compound & space group & system & theory & remark & defect formation enthalpy ΔH$_f$ [eV] \\
\hline
intermetallic TaIrZn$_2$ & I$\bar{4}$m2 & neutral Zn vacancy (site 2 of 2), supercell size: 32 atoms, reference: pure elements & r²SCAN+rVV10 & - & 0.67 \\
tetragonal AlNaH$_4$ & - & neutral Al antisite on the Na site, supercell size: 60 atoms, reference: pure elements & LDA & doubtful: it includes the strain energy of another functional's geometry & 2.60 \\